DFT results

HSE03 run on Fe3Pd2Ni2 [P-1] (remark: doubtful: the cells may be in different spin or electronic states, so their differences needn't come from the stated change) finished: net magnetic moment = 1.65 μB/atom
GGA-PBEsol run on NbW2(10-10) surface [#164], 15.6 Å thick finished: density of states within about 0.2 eV of the Fermi level = 0.682 states/eV per atom
r²SCAN run on yttrium disilicide, slab cut parallel to the (10-11) plane, approximately 8 Å thick, with Ge on the outermost Si sites finished: work function = 4.03 eV
r²SCAN run on pentacopper silicide [#189] finished: density of states within about 0.4 eV of the Fermi level = 0.312 states/eV per atom
HSE06 run on VIr8, slab cut parallel to the (110) plane, thickness ≈ 11 Å, indexed as {100} in the underlying cubic cell, Co substituted for the outermost Ir finished: calculated band gap = 0.00 eV
v2-sregTM run on BaPtIn3(100) surface [#107], 7.1 Å thick (remark: doubtful) finished: density of states within about 0.2 eV of the Fermi level = 0.647 states/eV per atom
HSE06 run on VMo3N4 [#187], neutral interstitial H atom, periodic cell with 32 atoms finished: density of states within about 0.4 eV of the Fermi level = 0.281 states/eV per atom
r²SCAN+D3(BJ)-ATM run on Zr5N2 [#2] finished: density of states within about 0.4 eV of the Fermi level = 0.637 states/eV per atom
HSE06 run on Sc4P3Te [#194] finished: density of states within about 0.4 eV of the Fermi level = 0.215 states/eV per atom, shear modulus (Hill average) = 65.13 GPa, Young's modulus (Hill average) = 159.1 GPa, elastic constant C11 = 176.1 GPa, elastic constant C12 = 52.24 GPa, elastic constant C13 = 59.86 GPa
r²SCAN run on TaSn2 [P3112], Al substituting for Sn, 1 in 18 finished: lattice constant a = 5.341 Å, lattice constant c = 7.389 Å, mean distance from the doped site to its 10 nearest neighbours = 2.963 Å, change in volume per atom = -1.284 %
GGA-PBEsol run on BiSbAs2 [#6], Sn substitutional on As (next to 2 Bi and 4 Sb), substituted fraction x = 1/16 finished: substitution energy = 0.24 eV
HSE06 run on GeFCl [#1], neutral Ge self-interstitial, periodic cell with 36 atoms finished: calculated widest gap near the Fermi level = 2.322 eV, calculated gap between filled and empty levels = 2.322 eV